First-principles data

According to DFT-PBEsol, Co3NiGeSi3 (R3) (+1% biaxial strain in the (0001) plane) has a D(E) averaged from about 0.2 eV below to about 0.2 eV above EF of 0.391 states/eV per atom, an energy difference ΔE with respect to the unstrained lattice of 2.670 meV atom⁻¹ and a mean biaxial stress (tension positive) of 3.789 GPa.